Calculated properties

Within LAK with a full core hole on r2SCAN geometries, an O atom (neighbours Ga at 2.05 Å (which has 6 O), Zn at 2.05 Å (5 O), Ga at 2.09 Å (4 O), In at 2.15 Å (5 O); 2.85 Å from the defect) at an O vacancy (charge 0; the missing O was bonded to 2 Ga and 1 Zn; nearest metals Ga at 1.6 Å, Zn at 1.6 Å, Ga at 1.7 Å, Zn at 3.1 Å and In at 3.3 Å) in amorphous InGaZnO4 (1 eV broadening, energy scale calibrated to ZnO's measured peak) (remark: not checked against measurements; a learned potential made the glass) is found to have an O K-edge absorption cross section at the 1st of 4 peaks of 1.04 Mb, an O K-edge XANES peak height (absolute cross section, 2nd of 4 peaks) of 0.73 Mb, an O K-edge XANES peak cross-section (peak 3 of 4) of 0.62 Mb and an O K-edge XAS peak cross-section (peak 4 of 4) of 0.39 Mb.